First-principles data

Compound & Symmetry & Theory & Result & experimental value \\
\hline
α-sodium monouranate & - & r²SCAN & mass per unit volume 5.98 g/cm^3; ΔE vs. competing phases -28 meV per atom; cohesion energy 5.53 eV atom⁻¹ & Na2UO4 (orthorhombic, Fmmm): density 5.51 g/cm³ \\
Rh$_{2}$Se$_{3}$ & Pbcn & r²SCAN & mass per unit volume 8.02 g/cm^3; ΔE vs. competing phases -11 meV per atom; cohesion energy 4.20 eV atom⁻¹; D(E$_{F}$) 0.07 per eV per atom & - \\
Dy$_{2}$HgSn$_{2}$ & P4/mbm & r²SCAN & mass per unit volume 9.75 g/cm^3; D(E$_{F}$) 0.358 per eV per atom & - \\
CuLi$_{2}$S$_{4}$V & P$\bar{4}$2m & r²SCAN & mass per unit volume 2.26 g/cm^3; ΔE vs. competing phases -2 meV per atom; cohesion energy 4.03 eV atom⁻¹ & - \\
CsCd4As3 & P4/mmm & r²SCAN+rVV10 & mass per unit volume 6.14 g/cm^3; ΔE vs. competing phases -12 meV per atom; cohesion energy 2.27 eV atom⁻¹ & - \\
AlLi$_{4}$Mg$_{2}$Si & R$\bar{3}$m & r²SCAN & mass per unit volume 1.59 g/cm^3; cohesion energy 2.40 eV atom⁻¹; D(E$_{F}$) 0.206 per eV per atom & - \\
BaAg2Sn2 & I4/mmm & r²SCAN & mass per unit volume 7.25 g/cm^3; ΔE vs. competing phases -13 meV per atom; cohesion energy 3.29 eV atom⁻¹; D(E$_{F}$) 0.35 per eV per atom & density 7.47 g/cm³ (ThCr2Si2 type, X-ray density, X-ray diffraction) \\
gold(I) chloride & Cmme & optB86b-vdW & mass per unit volume 7.74 g/cm^3; ΔE vs. competing phases 28 meV per atom & AuCl (I41/amd): density 7.8 g/cm³ (293 K, pycnometry) \\
nitrosonium hexafluorophosphate & R3 & optB86b-vdW & mass per unit volume 2.68 g/cm^3; ΔE vs. competing phases -18 meV per atom & - \\
BeHNi$_{2}$ & I$\bar{4}$m2 & r²SCAN & mass per unit volume 6.83 g/cm^3; cohesion energy 4.06 eV atom⁻¹; D(E$_{F}$) 0.357 per eV per atom & - \\
Rb$_{2}$S$_{2}$Zn & Ibam & r²SCAN+rVV10 & mass per unit volume 3.54 g/cm^3; ΔE vs. competing phases -49 meV per atom; cohesion energy 3.16 eV atom⁻¹ & - \\
BaCo2P2 & I4/mmm & r²SCAN & mass per unit volume 5.90 g/cm^3; ΔE vs. competing phases -92 meV per atom; cohesion energy 4.51 eV atom⁻¹; D(E$_{F}$) 0.48 per eV per atom & - \\
CdGeP2 & Pna21 & r²SCAN & mass per unit volume 4.56 g/cm^3; ΔE vs. competing phases -15 meV per atom; cohesion energy 3.10 eV atom⁻¹ & CdGeP2 (chalcopyrite, I-42d): density 4.48 g/cm³ \\
BCsH$_{6}$Rb$_{2}$ & P3m1 & r²SCAN+rVV10 & mass per unit volume 2.69 g/cm^3; ΔE vs. competing phases 15 meV per atom; cohesion energy 2.65 eV atom⁻¹ & - \\
TaOCl3 & Immm & r²SCAN+rVV10 & mass per unit volume 4.25 g/cm^3; ΔE vs. competing phases 10 meV per atom; cohesion energy 5.10 eV atom⁻¹ & - \\
K2Pb2O3 & R32 & r²SCAN & mass per unit volume 5.69 g/cm^3; ΔE vs. competing phases 37 meV per atom; cohesion energy 3.65 eV atom⁻¹ & K2Pb2O3 (cubic, I213): density 5.98 g/cm³ \\